Crystal	Space group	System	Theory	Remark	Result
(100) PdPt₃Y₄ surface	Pm, #6	top layer YPt, then YPt, Y and Pd	DFT (r2SCAN)	-	E_vac − EF 3.16 eV
α-calcium difluoride	-	pair made of a sodium atom occupying a calcium lattice site and a calcium vacancy defect (Na_{Ca}–v_{Ca})	PBE0	Na_Ca–v_Ca(-3) may not be converged	(2−/3−) CTL above the VBM 3.13 eV
Pd₂Si₃Y₃	Cmcm, #63	dilute boron atom occupying a silicon lattice site (B_{Si})	DFT (r2SCAN)	-	solution energy at the solubility limit 1.21 eV; solute relaxation volume -4.8 Å³ per solute atom
Ta3W	Cmcm	(010) surface, ending in Ta3W over Ta3W	DFT (r2SCAN)	-	E_vac − EF 4.80 eV